Ti3RhPt2 [P4/mmm] by DFT (LDA) => density of states within about 0.4 eV of the Fermi energy 1.070 states/eV per atom
triclinic ordered PbS0.125Te0.875 [P-1, no. 2], antimony dopant on a lead site (Sb_{Pb}) (site 2 of 4), 1/16 substitution by BLYP (remark: doubtful: it includes the strain energy of another functional's geometry) => substitutional energy 1.49 eV
monoclinic AsGe3P2 [C2/m, no. 12], two-dimensional structure, 2L by rVV10 (remark: doubtful) => conduction-band effective mass 0.32 m0
orthorhombic BGaO4Pb [Pnma, no. 62], germanium dopant on a gallium site (Ge_{Ga}), 1/4 substitution by mBEEF (remark: doubtful: it includes the strain energy of another functional's geometry) => substitutional energy 2.34 eV
Mg4RhCu [I422], (100) surface, 6.3 Å film by DFT-PBEsol => surface energy 1.34 J/m²
LaCrP2O8 [P-3] by DSH => calculated largest gap near EF 8.144 eV, calculated energy of the lowest unoccupied state relative to the highest occupied state 8.144 eV, maximum spin magnetic moment on a single atom 2.918 μ_B
baddeleyite-type titanium(IV) oxide(010) surface, 4.9-Å-thick slab by DFT (LDA) (remark: doubtful: it includes the strain energy of another functional's geometry) => surface energy 2.11 J/m²; vs expt.: TiO2 (rutile, P42/mnm): mean surface energy = 2.2 J/m² (surface enthalpy)
rhombohedral GeSi2Sr3Zn3 [R32, no. 155] by PET-OMat-S (machine-learned potential) => V/N 24.6 Å3/atom